We ran DD-r²SCAN on substitutional Na on the Hf site (Na_{Hf}) in monoclinic HfO₂ (P2₁/c) (net spin 2 μB at charge +1 and 1 μB at charge 0) (remark: the same atoms are lower as another defect; one vibration describes it poorly; the host also self-traps holes; from an extrapolated curve; such barriers missed their lab check, and real ones can be far lower) and found that its classical hole capture barrier at charge 0 from the configuration coordinate diagram is 0.02 eV and its Marcus barrier for valence-band hole capture by the 0 charge state is 0.03 eV.